When TaNbN2 [Imm2] (+3% biaxial strain in the (001) plane) is calculated with PBEsol, the strain-induced change in total energy is 46.00 meV per atom and the average in-plane normal stress (+ tensile, − compressive) is 22.30 GPa.
We ran MACE-MPA-0 (machine-learned potential) on lanthanum lutetium oxide [P3m1, No. 156] (+2.4% biaxial strain in the (0001) plane) and found that its strain-induced change in total energy is 11.85 meV per atom and its average in-plane normal stress (+ tensile, − compressive) is 5.189 GPa.
We ran PBEsol on cubic tungstia (-3% uniaxial strain along [110], other dimensions held) and found that its strain-induced change in total energy is 17.15 meV per atom and its uniaxial stress σ (positive in tension) is -13.32 GPa.
We ran PET-OMat-S (machine-learned potential) on a sheet of GeSe (-1% biaxial strain in its plane) (remark: doubtful: it relaxed to a cell whose proportions differ from the given one's by over 8%) and found that its strain-induced change in total energy is 1.353 meV per atom and its average in-plane stress (tensile positive) is -0.523 N/m.
We ran GFN1-xTB (tight binding) on Ti7NbC4 [R3m, No. 160] (+1.2% biaxial strain in the (10-10) plane) and found that its strain-induced change in total energy is 4.025 meV per atom and its average in-plane normal stress (+ tensile, − compressive) is 3.860 GPa.
When 2H-carborundum (+1.5% biaxial strain in the (0001) plane, other dimensions held) is calculated with PBE, the strain-induced change in total energy is 8.242 meV per atom and the average in-plane normal stress (+ tensile, − compressive) is 8.334 GPa.
When FeB-type hafnium monosilicide (-2% uniaxial strain along [100]) is calculated with MACE-MPA-0 (machine-learned potential), the strain-induced change in total energy is 4.325 meV per atom and the uniaxial stress σ (positive in tension) is -4.019 GPa.
When GeSi2O6 [C2] (+4.5% shear strain between [010] and [100]) is calculated with AM05 (remark: doubtful: it includes the strain energy of another functional's geometry), the strain-induced change in total energy is 2.252 meV per atom.